First-principles data

Calculations on a (001)-oriented orthorhombic BaCu2Se2 surface (10.6 Å film) with DFT (PBEsol) (remark: doubtful: this method may have relaxed the cell to another structure than the given one) yield a surface formation energy of 0.68 J m-2.

Calculations on a (111)-oriented L12 PtCu3 surface (6.4 Å film) with PET-MAD-S 1.6 (machine-learned potential) yield a surface formation energy of 1.71 J m-2.

Calculations on a (110)-oriented surface of Ag4Cu intermetallic (Pmmm) (9.1 Å film) with vdW-DF3-opt1 (remark: doubtful: it includes the strain energy of another functional's geometry) yield a surface formation energy of 1.15 J m-2.

Calculations on a (010)-oriented surface of YNbN2 (yttrium niobium nitride) (Pnma) (6.5 Å film) with PET-OMAD-S (machine-learned potential) yield a surface formation energy of 1.96 J m-2.